Calculated properties

## Ni2NH (P-4m2)
PBEsol results
average DOS within approximately ±0.4 eV of the Fermi level: 0.340 states/eV per atom

## Ga4TeSe2S (No. 156), P incorporated on the Se sublattice (PSe) (site 2 of 2), 12.5% P
PBE+D3(BJ) results
a-axis length: 3.819 Å
cell parameter along the c axis: 15.50 Å
doped-site bond distance d_avg, averaged over the 3 nearest neighbours: 2.336 Å
volume change per atom: -1.809 %

## Li2TaNbO6 (No. 146), neutral Nb vacancy (VNb), 40-atom cell, from the pure elements
PBEsol results
formation energy E_f: 17.8 eV

## Y2C2IBr, neutral Br antisite on the I site (BrI) in a sheet, 24-atom cell
PBE results
average DOS within approximately ±0.4 eV of the Fermi level: 0.271 states/eV per atom

## β-Ge3N4 (P63/m), neutral H interstitial, 28-atom cell, N-rich
r2SCAN+D3(BJ) results
remark: doubtful: it includes the strain energy of another functional's geometry
formation energy E_f: 1.9 eV

## HfZr3N4 (No. 47)
PET-OMat-S (machine-learned potential) results
compression modulus: 240 GPa

## ZrMo2N3 (Cmc21), (010) surface, 22.5 Å film
r2SCAN results
average DOS within approximately ±0.2 eV of the Fermi level: 0.350 states/eV per atom

## ferroelectric orthorhombic hafnium dioxide, N incorporated on the O sublattice (NO) (3-fold site), 12.5% N
PBEsol results
cell spin magnetic moment: 1 μB

## NaLiAg6I8 (No. 216)
PET-OMAD-S (machine-learned potential) results
average volume per atom: 35 Å³/atom

## Zr2CS MAX phase (P63/mmc), (11-20) surface, 8.6 Å film
r2SCAN+rVV10 results
work function: 3.2 eV

## lithium tetrathiophosphate (No. 121)
PBE+D3(BJ) results
remark: doubtful: it includes the strain energy of another functional's geometry
formation energy from the elements: -1.0 eV per atom

## In5AlN6 (No. 156)
PBEsol results
calculated highest occupied to lowest unoccupied eigenvalue gap: 0.000 eV

## Ti3Nb2N5 (No. 139), P incorporated on the N sublattice (PN) (next to 6 Ti), 10% P
PBEsol results
a-axis length: 3.096 Å
cell parameter along the c axis: 21.65 Å
doped-site bond distance d_avg, averaged over the 6 nearest neighbours: 2.229 Å
volume change per atom: 5.595 %

## AgIn (11-20) (No. 187), 9.5 Å film
PBE results
remark: doubtful: it includes the strain energy of another functional's geometry
specific surface energy: 0.4 J m-2

## CdInAlO4 (11-20) (No. 160), 6.7 Å film
PBE results
specific surface energy: 0.7 J m-2

## PbCdSnTe3 (No. 8)
PET-OMat-S (machine-learned potential) results
formation energy from the elements: -0.3 eV per atom

## NiCuAl3 (P3m1), (11-20) surface, 4.1 Å film
SevenNet-l3i5 (machine-learned potential) results
specific surface energy: 1.4 J m-2

## SnSiGe2 (No. 115), neutral Ge antisite on the Sn site (GeSn), 32-atom cell, from the pure elements
BLYP results
remark: doubtful: it includes the strain energy of another functional's geometry
formation energy E_f: -0.6 eV

## L12 Ni3Fe (111), 8.1 Å film
PBEsol results
average nearest-neighbour interatomic distance: 2.418 Å
geometric slab thickness excluding atomic radii: 5.982 Å
shortest interatomic distance: 2.395 Å

## TiNb2MoN4 (P-6m2), (11-20) surface, 5.8 Å film
PBE results
average nearest-neighbour interatomic distance: 2.057 Å
geometric slab thickness excluding atomic radii: 4.130 Å
shortest interatomic distance: 1.954 Å

## SrZrO2 (R3m), (11-20) surface, 5.4 Å film
PBEsol results
specific surface energy: 0.5 J m-2

## BiSb5Te9 (No. 1), neutral Sb vacancy (VSb) (site 5 of 5), 30-atom cell
r2SCAN+D3(BJ) results
mean outward displacement of first-shell atoms from the defect site: 0.005 Å
maximum atomic displacement in the host lattice: 0.321 Å

## Hf2SnPbSi4O16 (Imm2)
SevenNet-l3i5 (machine-learned potential) results
G_VRH: 109.1 GPa
Young's modulus E in the Hill approximation: 277.8 GPa
maximum zone-centre vibrational frequency of the computational cell: 844.6 cm^-1
mixing energy relative to HfSnSi2O8 and HfPbSi2O8 in the Cmm2 structure: 1.163 meV atom⁻¹

## SnGeS2, atomically thin sheet
PBEsol results
IP: 4.6 eV